| Compound | Space group | System | Functional | Remark | Result |
|---|---|---|---|---|---|
| carbon | Fd-3m, #227 | Ag_{C}, charge -2, spin 1/2, about Cs symmetry, nucleus: C with 4 C at 1.52 to 1.55 Å, 2.31 Å from the atom with the most spin | hybrid DFT (HSE06) | - | principal ¹³C hyperfine value (smallest in size) 26.9 MHz; principal ¹³C hyperfine value (middle in size) 27.2 MHz; principal ¹³C hyperfine value (largest in size) 36.0 MHz; core-polarization part of the isotropic ¹³C hyperfine coupling -2.53 MHz |
| non-crystalline In-Zn oxide of metal composition In:Zn = 5:1 | - | O atom (bonded to 3 In; to 4 In without the defect; 2.02 Å from the defect) at an O vacancy holding one H (charge +1; as H on metal; the missing O was bonded to 3 In; nearest metals In at 1.9 Å, In at 2.0 Å, In at 2.1 Å, Zn at 3.5 Å and In at 3.5 Å) | DFT (r2SCAN) | such values missed their lab check; a learned potential made the glass | quadrupole coupling C_Q of ¹⁷O -3.75 MHz; field-gradient asymmetry η 0.61 |
| hydroxylated α-Al2O3(0001), with 15.3 bridging OH per nm² | - | band of the O-H stretch of OH bonded to Hf (3 modes per cell) at the reacting site before the step O-H* + O-Hf(OH)3* → (O)2Hf(OH)2* + H2O (earlier: HfCl4 binds at O-H and loses Cl as HCl, then H2O replaces the grafted group's Cl with OH, releasing HCl (three times)), 1.4 nm² cell | rev-vdW-DF2 | such values missed their lab check in r2SCAN+rVV10 | harmonic wavenumber (intensity-weighted mean) 3730 cm-1 |
| gas-phase abstraction Cu(P(CH3)3)(acac) + O → Cu(CH3C(O)CHC(CH2)O)(P(CH3)3) + OH | - | acac: acetylacetonate | transition-state theory with Eckart tunneling on r2SCAN-D4//ωB97X-D3(BJ) | not checked against measurements; overstated, as the saddle lies below the reactants; the pair may be trapped as a complex | log10 of the rate constant in cm³ molecule⁻¹ s⁻¹ (100 °C, high-pressure limit) -9.2; log10 of the rate constant in cm³ molecule⁻¹ s⁻¹ (200 °C, high-pressure limit) -9.2; log10 of the rate constant in cm³ molecule⁻¹ s⁻¹ (300 °C, high-pressure limit) -9.2; log10 of the rate constant in cm³ molecule⁻¹ s⁻¹ (400 °C, high-pressure limit) -9.1 |
| unmodified palladium (111) | - | ordered monolayer of the phosphonic acid C6H7O3P (R-PO(OH)2 → RPO3H* + ½ H2, R = phenyl), 4.36 molecules/nm², 2 per cell | r2SCAN+rVV10 on rev-vdW-DF2 geometries | not checked against measurements; r2SCAN+rVV10's magnetism here may be an artefact | work function of the uncoated surface 5.34 eV |
| beta-silicon carbide | - | H_{i}-H_{i} associate, 3C polytype, charge 0, Cs symmetry, local vibrational mode: the highest of 5, mainly a stretch of C-H | PBEsol at r2SCAN's lattice | rough, as the stretch pulls hard on its neighbours | harmonic wavenumber 3049 cm-1 |
| unmodified tantalum (110) | - | ordered monolayer of the alkyne C12H5F17 (R-C≡CH → RCC* + ½ H2, R = 1H,1H,2H,2H-perfluorodecyl), 3.72 molecules/nm², 2 per cell | r2SCAN+rVV10 on rev-vdW-DF2 geometries | not checked against measurements | reaction energy per molecule (from the uncoated surface and the gas, negative if favourable) -5.19 eV; work function of the uncoated surface 5.01 eV |
| HF attack, with H3O⁺, on the Si-Si bond of Si(OH)F-Si in water, at an edge site of a ten-atom Si cluster capped with H that models a Si(100) surface | - | 1 M pre-complexed etchant, +3 explicit H2O, associative route, alternative to the lowest route found | LC-ωPBE-D3(BJ)/SMD//B3LYP-D4 | this method missed its lab check | Gibbs energy barrier at 25 °C (largest rise from the reactants or any minimum reached first) 112.3 kJ/mol |